Simulation summary

reaction Ir(cod)(Cp)* + O* → Ir(cod)* + cyclo[CH(O)CHCHCHCH]* on Ir(211), cod: 1,5-cyclooctadiene
functional: r2SCAN+rVV10//rev-vdW-DF2
remark: this method puts whole depositions too far uphill; an adsorbate's ring lies on the surface, and has nearly left its metal
ΔE of reaction with adsorbates at infinite separation: -1.14 eV